With r²SCAN, we obtain for BaSrHfNbO6 (space group F-43m) a volume of 13.9 Å³/atom.
With DFT-LDA, we obtain for tetragonal Cs2Mg2AsSb (space group P4mm) a volume of 31.1 Å³/atom.
Calculations on Cd3ZnS2Te2 (space group R3m) with HSE yield a calculated band gap of 0.96 eV.
Calculations on delta-AuSn (space group P63/mmc) (-2.4% biaxial strain in the (0001) plane) with vdW-DF (remark: without LO-TO splitting) yield a highest zone-center phonon frequency of 122 cm-1.
With GGA-PBEsol, we obtain for cubic MgLaScCd (space group F-43m) (+1% uniaxial strain along [100]) a lowest optical phonon at the zone centre (negative if imaginary) of 98.34 cm⁻¹.
With PBEsol+D3(BJ), we obtain for monoclinic Na2CuGaF6 (space group C2/m) (on the lattice of Ag2CuGaF6) a lowest optical phonon at the zone centre (negative if imaginary) of -25.40 cm⁻¹, a mean electronic relative permittivity of 2.329 and a long-wavelength refractive index (mean over directions) of 1.526.
With rVV10, we obtain for monoclinic Sc2InGaS6 (space group Pm) a bulk modulus of 29 GPa.
Calculations on tetragonal CdMnSn (space group P4/nmm) with LDA (VWN) (remark: not the ground state) yield a net magnetic moment of 0.00 μB/atom.
Calculations on monoclinic Cs3RbLi2P2 (space group Pm) with HSE yield a mean distance from the Li site to its 2 nearest neighbours of 2.402 Å.
With GGA-PBEsol, we obtain for tetragonal MgSnN2 (space group I-42d) (remark: without LO-TO splitting) a highest zone-center phonon frequency of 640 cm-1.
With DFT-LDA, we obtain for tetragonal HfW (space group P4/nmm) a calculated band gap of 0.00 eV.
Calculations on wurtzite-derived Zn2PN3 (+2% biaxial strain in the (010) plane, other dimensions held) with r²SCAN yield a lowest optical phonon at the zone centre (negative if imaginary) of 125.8 cm⁻¹, a mean electronic relative permittivity of 5.103 and a long-wavelength refractive index (mean over directions) of 2.259.
Calculations on rhombohedral Cd2Zn3Se3Te2 (space group R3m) (+0.5% biaxial strain in the (11-20) plane) with PET-OMat-S (machine-learned potential) yield an energy relative to the unstrained cell of 0.347 meV/atom and a mean in-plane stress, positive in tension of 0.397 GPa.
With PET-OMat-S (machine-learned potential), we obtain for Cd3In2GaP3Se3 (space group Cm) (+1.6% biaxial strain in the (010) plane, other dimensions held) an energy relative to the unstrained cell of 5.318 meV/atom and a mean in-plane stress, positive in tension of 1.894 GPa.
With r²SCAN, we obtain for monoclinic K2CaCd2Te4 (space group C2/m) (remark: without LO-TO splitting) a highest zone-center phonon frequency of 197 cm-1.
Calculations on cubic CdTe with r²SCAN yield a mean lattice thermal conductivity at 300 K of 6.616 W/(m K) and a mean lattice thermal conductivity at 300 K with a single isotope of each element of 6.766 W/(m K). In the lab, it shows a thermal conductivity of 6.28 W/(m K).
Calculations on tetragonal Ru2Al3 (space group I4/mmm) (+1% uniaxial strain along [100]) with r2SCAN-L yield a volume of 13.6 Å³/atom.
With r²SCAN, we obtain for orthorhombic NaLi2Se9 (space group Imm2) (remark: without LO-TO splitting) a highest zone-center phonon frequency of 294 cm-1.
With rVV10, we obtain for trigonal HfTi4S4Se6 (space group P3m1) (-3.6% uniaxial strain along [1-100], other dimensions held) a calculated band gap of 0.00 eV.
With r2SCAN-L, we obtain for cubic BaFeO3 (space group Pm-3m) (+2.4% biaxial strain in the (111) plane, other dimensions held) a calculated band gap of 0.00 eV.
Calculations on tetragonal PtSO4 (space group I-4) with MACE-MPA-0 (machine-learned potential) yield a formation energy of -0.93 eV/atom.
Calculations on PbSi4C5 (space group I-4m2) with optB88-vdW (remark: doubtful) yield a hole mass (harmonic mean over directions) of 0.803 m_e.
With r²SCAN, we obtain for hexagonal GdNiAs (space group P6_3/mmc) (on the lattice of LaNiAs) a net magnetic moment of 2.40 μB/atom.
Calculations on tetragonal YRu2GeSi (space group I4mm) (+2% biaxial strain in the (001) plane) with r²SCAN yield an energy relative to the unstrained cell of 12.53 meV/atom and a mean in-plane stress, positive in tension of 5.781 GPa.